First-principles data

triclinic Ca2Co3O8 [P-1], (01-1) facet, O-terminated, with O and CaCo beneath, from the bulk band edges; r2SCAN+U; conduction band minimum below the vacuum level: 4.15 eV
tetragonal CuInGa4Se8 [P-42m], (103) facet, terminated by a half layer of CuIn, with 2 Se beneath, from the bulk band edges; r2SCAN+rVV10; conduction band minimum below the vacuum level: 4.53 eV
tetragonal Cu2HgSiSe4 [I-42m], (101) facet, terminated by a half layer of Hg, with Se beneath, from the bulk band edges; HSE06; conduction band minimum below the vacuum level: 4.43 eV
C16H20CoN14S2 [P-1], (101) surface, ending in S over H, half a plane of H4N2, 2 C, C2HN and H, from the bulk band edges; HSE06; conduction band minimum below the vacuum level: 2.34 eV
monoclinic Rb8ZrMo6O24 [C2/m], (11-1) facet, terminated by a half layer of O, with O beneath, from the bulk band edges; HSE06; conduction band minimum below the vacuum level: 1.46 eV
monoclinic LuNiO3 [P21/c], (001) facet, terminated by a half layer of O, with Ni beneath, from the bulk band edges; r2SCAN; conduction band minimum below the vacuum level: 5.32 eV
rhombohedral RbHoSe2 [R-3m], (0001) facet, terminated by a half layer of Rb, with Se beneath, from the bulk band edges; HSE06 (remark: The ionisation energy lies outside the usual range, so it may be wrong; 4f levels left out); conduction band minimum below the vacuum level: -0.75 eV
Sr6ScGa(BO3)6 [R-3], (31-42) surface, ending in SrO (out of Sr2B3O4) over half a plane of O, half a plane of O, SrB3O3 (out of Sr2B3O4) and SrO, from the bulk band edges; r2SCAN; conduction band minimum below the vacuum level: 0.57 eV
tetragonal Ta2Co2AlSb [I-42d], (001) facet, terminated by a half layer of Co, with Ta2AlSb beneath, from the bulk band edges; r2SCAN; conduction band minimum below the vacuum level: 3.09 eV
SrBiO2Br [Cmcm], (101) surface, ending in SrBiO2Br over SrBiO2Br, from the bulk band edges; HSE06; conduction band minimum below the vacuum level: 1.34 eV
monoclinic BaGa2Si2O8 [C2/c], (11-1) facet, GaSi-terminated, with 2 O beneath, from the bulk band edges; r2SCAN; conduction band minimum below the vacuum level: 2.39 eV
BaAg2Te2 [Pnma], (001) surface, ending in Te over Ag, from the bulk band edges; r2SCAN+rVV10; conduction band minimum below the vacuum level: 4.01 eV
monoclinic EuAl3(BO3)4 [C2], (001) facet, O-terminated, with O and B beneath, from the bulk band edges; r2SCAN; conduction band minimum below the vacuum level: 6.74 eV
Li2O [Pnma], (101) surface, ending in Li2O over Li, from the bulk band edges; HSE06 (remark: The electron affinity lies outside the usual range, so it may be wrong); conduction band minimum below the vacuum level: -4.26 eV
monoclinic La3Os2O10 [C2/m], (001) facet, Os-terminated, with 2 O, O, O, 2 La, O, O, 2 O, Os and O beneath, from the bulk band edges; r2SCAN; conduction band minimum below the vacuum level: 5.99 eV
VSbO4 [I41md], (101) surface, ending in half a plane of O over SbO2, from the bulk band edges; r2SCAN; conduction band minimum below the vacuum level: 4.69 eV
tetragonal Rb2V3O8 [P4bm], (100) facet, O-terminated, with Rb beneath, from the bulk band edges; r2SCAN+U; conduction band minimum below the vacuum level: 3.42 eV
monoclinic SrLa2RhO6 [P21/c], (001) facet, O-terminated, with O and SrRh beneath, from the bulk band edges; HSE06; conduction band minimum below the vacuum level: 2.15 eV
PtSi3P2 [P1], (20-3) surface, ending in 0.5 Si (out of PtSi2P) over SiP, from the bulk band edges; HSE06; conduction band minimum below the vacuum level: 4.26 eV
monoclinic SrPt2S4 [P21/m], (100) facet, S-terminated, with S and 2 Pt beneath, from the bulk band edges; r2SCAN; conduction band minimum below the vacuum level: 4.66 eV
triclinic C14H28CoN2O12 [P-1], (101) facet, terminated by H2N (out of H5NO2), with 2 C (out of C2O), 2 C (out of C2H), 2 H (out of 3 H) and C beneath, from the bulk band edges; r2SCAN+U+rVV10; conduction band minimum below the vacuum level: 3.50 eV
triclinic CuTiF6 [P-1], (001) facet, terminated by a half layer of Cu, with 3 F beneath, from the bulk band edges; HSE06; conduction band minimum below the vacuum level: 5.86 eV
rock-salt BaTe [Fm-3m], (210) surface, ending in half a plane of BaTe over BaTe, from the bulk band edges; r2SCAN+rVV10; conduction band minimum below the vacuum level: 2.68 eV [experiment: BaTe (cubic, Fm-3m): electron affinity 1.43 eV (298 K)]
BiInS [C2/m], (40-1) surface, ending in Bi over InS, from the bulk band edges; r2SCAN+rVV10; conduction band minimum below the vacuum level: 4.29 eV
monoclinic Cs3AlO3 [P21/c], (010) facet, Cs-terminated, with Cs and O beneath, from the bulk band edges; HSE06; conduction band minimum below the vacuum level: -0.72 eV
Hf3Sn2S8 [C2/m], (31-1) surface, ending in S over S and Hf, from the bulk band edges; HSE06; conduction band minimum below the vacuum level: 4.53 eV
orthorhombic Ga2S3 [Imm2], (010) facet, GaS-terminated, with S beneath, from the bulk band edges; r2SCAN; conduction band minimum below the vacuum level: 4.37 eV
Ba2CaV2O8 [R-3m], (01-12) surface, ending in O over Ba, from the bulk band edges; HSE06; conduction band minimum below the vacuum level: 2.00 eV
orthorhombic Lu2TiO5 [Pnma], (001) facet, O-terminated, with Lu beneath, from the bulk band edges; r2SCAN; conduction band minimum below the vacuum level: 2.57 eV
hexagonal GdScO3 [P63/mmc], (11-20) facet, GdScO3-terminated, with GdScO3 beneath, from the bulk band edges; r2SCAN; conduction band minimum below the vacuum level: 1.52 eV
monoclinic ScSe2 [C2/m], (001) facet, Se-terminated, with ScSe beneath, from the bulk band edges; r2SCAN; conduction band minimum below the vacuum level: 4.72 eV
calcium-ferrite-type CaGa2O4 [Pnma], (001) surface, ending in O over O and 2 Ga, from the bulk band edges; HSE06; conduction band minimum below the vacuum level: 1.20 eV